At the r2SCAN meta-GGA level, monoclinic molybdenum oxide Mo4O11 [P21/c] shows a theoretical density of 4.14 g/cm³, an energy relative to competing phases of -5 meV/atom, an atomization energy per atom of 5.70 eV per atom and an electronic DOS g(EF) of 0.11 per eV per atom. At the r2SCAN meta-GGA level, rhombohedral titanium tantalum niobium carbide Ti2Ta2NbC5 [R3m] shows a theoretical density of 9.41 g/cm³, an atomization energy per atom of 7.77 eV per atom and an electronic DOS g(EF) of 0.29 per eV per atom. At the r²SCAN+rVV10 level, rhombohedral NaBa3SbO6 [R-3c] shows a theoretical density of 6.02 g/cm³, an energy relative to competing phases of -105 meV/atom and an atomization energy per atom of 5.11 eV per atom. At the r²SCAN+rVV10 level, cubic Zr-Co-In compound Zr9Co7In14 [Fm-3m] shows a theoretical density of 8.16 g/cm³, an energy relative to competing phases of 22 meV/atom, an atomization energy per atom of 4.55 eV per atom and an electronic DOS g(EF) of 0.26 per eV per atom. At the r2SCAN meta-GGA level, rhombohedral calcium cobalt oxide Ca4CoO6 [R-3c] shows a theoretical density of 3.96 g/cm³, an energy relative to competing phases of 6 meV/atom and an atomization energy per atom of 5.41 eV per atom. At the r²SCAN+rVV10 level, orthorhombic barium cadmium arsenide Ba2CdAs2 [Cmc21] shows a theoretical density of 5.53 g/cm³, an energy relative to competing phases of -60 meV/atom and an atomization energy per atom of 3.54 eV per atom. According to r2SCAN meta-GGA, SrCoGe2O6 [C2/c] has a theoretical density of 5.13 g/cm³, an energy relative to competing phases of 7 meV/atom and an atomization energy per atom of 5.17 eV per atom. At the r²SCAN+rVV10 level, KAlO2 [I-42d] shows a theoretical density of 2.87 g/cm³, an energy relative to competing phases of 6 meV/atom and an atomization energy per atom of 5.44 eV per atom. At the r²SCANh level, Ga26VN27 [Fm-3m] shows a theoretical density of 7.42 g/cm³ and an energy relative to competing phases of 469 meV/atom. At the r2SCAN meta-GGA level, monoclinic gallium chromium oxide GaCrO3 [C2/c] shows a theoretical density of 5.36 g/cm³, an energy relative to competing phases of 9 meV/atom and an atomization energy per atom of 5.22 eV per atom. According to r2SCAN meta-GGA, hexagonal Hf36PdSi17C18 [P-6m2] (spin polarisation off) has a theoretical density of 10.74 g/cm³, an atomization energy per atom of 7.08 eV per atom and an electronic DOS g(EF) of 0.368 per eV per atom. In the lab, ThSn3 (Pm-3m) shows a density of 9.3 g/cm³ (L12, 298 K, X-ray powder diffraction). According to r²SCAN+rVV10, AuCu3-type ThSn3 has a theoretical density of 9.28 g/cm³, an energy relative to competing phases of -7 meV/atom, an atomization energy per atom of 4.66 eV per atom and an electronic DOS g(EF) of 0.68 per eV per atom. According to r2SCAN meta-GGA, monoclinic ordered BePbSb0.5P1.5 [C2] has a theoretical density of 5.89 g/cm³, an energy relative to competing phases of 225 meV/atom, an atomization energy per atom of 3.27 eV per atom and an electronic DOS g(EF) of 0.04 per eV per atom. When Tm (P63/mmc) is measured, the density is 9.32 g/cm³. According to r²SCAN+D4, hexagonal close-packed Tm (spin polarisation off) has a theoretical density of 9.32 g/cm³ and an electronic DOS g(EF) of 1.602 per eV per atom. According to r2SCAN meta-GGA, MnSn2 [I4/mcm] has a theoretical density of 7.65 g/cm³, an energy relative to competing phases of 48 meV/atom, an atomization energy per atom of 3.21 eV per atom and an electronic DOS g(EF) of 0.36 per eV per atom. At the DFT (PBEsol) level, Heusler Ni2HfAl shows a theoretical density of 9.82 g/cm³, an energy relative to competing phases of 14 meV/atom and an electronic DOS g(EF) of 0.70 per eV per atom. In experiments on Al2Te3 (hexagonal, P63mc), the density is 4.5 g/cm³. In experiments on Al2Te3 (phase not stated), the cohesive energy is 3.36 eV per atom (heats of formation). At the r²SCAN+rVV10 level, β-Al2Te3 [P21/c] shows a theoretical density of 4.36 g/cm³, an energy relative to competing phases of -19 meV/atom and an atomization energy per atom of 3.53 eV per atom. At the r2SCAN meta-GGA level, hexagonal titanium aluminum boride Ti2AlB6 [P6/mmm] shows a theoretical density of 4.07 g/cm³, an energy relative to competing phases of 41 meV/atom, an atomization energy per atom of 6.29 eV per atom and an electronic DOS g(EF) of 0.16 per eV per atom. At the r²SCAN+rVV10 level, tetragonal mercury beryllium selenide HgBeSe2 [I-42d] shows a theoretical density of 6.92 g/cm³, an energy relative to competing phases of 31 meV/atom and an atomization energy per atom of 3.08 eV per atom. As measured, AgSbTe2 (Fm-3m) has a density of 7.12 g/cm³ (composition possibly Ag19Sb29Te52). According to r²SCAN+rVV10, tetragonal AgSbTe2 [P4/mmm] has a theoretical density of 7.26 g/cm³, an energy relative to competing phases of 67 meV/atom, an atomization energy per atom of 2.79 eV per atom and an electronic DOS g(EF) of 0.35 per eV per atom. Experiment gives NbB (Cmcm) a density of 7.5 g/cm³. At the r2SCAN meta-GGA level, cubic niobium boride NbB [Fm-3m] shows a theoretical density of 7.03 g/cm³, an atomization energy per atom of 6.97 eV per atom and an electronic DOS g(EF) of 0.19 per eV per atom. According to r2SCAN meta-GGA, CuMg17Zn9O27 [Cm] has a theoretical density of 4.87 g/cm³, an energy relative to competing phases of 44 meV/atom and an atomization energy per atom of 4.68 eV per atom. According to r2SCAN meta-GGA, tetragonal Li-Pd-Tl compound LiPd2Tl [I4/mmm] has a theoretical density of 10.89 g/cm³, an energy relative to competing phases of -38 meV/atom, an atomization energy per atom of 3.37 eV per atom and an electronic DOS g(EF) of 0.23 per eV per atom. Measurements on K2SnBr6 (phase not stated) find a density of 3.783 g/cm³. According to r²SCAN+rVV10, monoclinic K2SnBr6 has a theoretical density of 3.90 g/cm³, an energy relative to competing phases of -70 meV/atom and an atomization energy per atom of 2.94 eV per atom. At the r²SCAN+rVV10 level, orthorhombic Ca-Ni-Al compound Ca3Ni2Al9 [Immm] shows a theoretical density of 3.08 g/cm³, an energy relative to competing phases of 115 meV/atom, an atomization energy per atom of 3.93 eV per atom and an electronic DOS g(EF) of 0.38 per eV per atom. At the r2SCAN meta-GGA level, Tm7Ta8MnC16 [P-1] shows a theoretical density of 11.96 g/cm³, an energy relative to competing phases of 46 meV/atom and an electronic DOS g(EF) of 0.14 per eV per atom. Experimentally, NaNbO3 (orthorhombic, Pbcm) has a density of 4.55 g/cm³. At the r2SCAN meta-GGA level, NaNbO3 [R3c] shows a theoretical density of 4.55 g/cm³, an energy relative to competing phases of -51 meV/atom and an atomization energy per atom of 5.94 eV per atom. In the lab, Cu2CdSiTe4 (I-42m) shows a density of 5.8811 g/cm³ (tetragonal, calculated from X-ray cell). According to r²SCAN+rVV10, stannite Cu2CdSiTe4 has a theoretical density of 5.86 g/cm³, an energy relative to competing phases of 8 meV/atom and an atomization energy per atom of 3.26 eV per atom. According to r2SCAN meta-GGA, orthorhombic Cu-Al-Sn compound Cu48AlSn15 [Fmm2] has a theoretical density of 9.05 g/cm³, an energy relative to competing phases of 30 meV/atom, an atomization energy per atom of 3.72 eV per atom and an electronic DOS g(EF) of 0.26 per eV per atom. According to r²SCAN+rVV10, PtIn16Nb15O48 [R3] has a theoretical density of 5.35 g/cm³, an energy relative to competing phases of 177 meV/atom, an atomization energy per atom of 5.80 eV per atom and an electronic DOS g(EF) of 0.05 per eV per atom. According to r2SCAN meta-GGA, hexagonal zirconium antimonide Zr5Sb4 [P63/mcm] has a theoretical density of 7.82 g/cm³, an energy relative to competing phases of 49 meV/atom, an atomization energy per atom of 5.07 eV per atom and an electronic DOS g(EF) of 0.70 per eV per atom. At the r²SCAN+rVV10 level, tetragonal Ho-Co-Bi compound Ho5Co2Bi [I4/mcm] shows a theoretical density of 10.04 g/cm³, an energy relative to competing phases of 53 meV/atom and an electronic DOS g(EF) of 0.61 per eV per atom.